First-principles data

Compound; System; Theory; Remark; +3/+2 CTL referenced to the VBM of amorphous InGaZnO4 [eV]
C on O's site near the interface of amorphous SiO2 on amorphous InGaZnO4; 6.4 Å into the amorphous InGaZnO4 from interface 2; r2SCAN; "one site in one model; a metastable level in HSE06; the glass itself may hold the carrier; includes a wider rearrangement of the stack; an unsure charge correction; the same calculation in HSE06 missed its lab check"; 1.14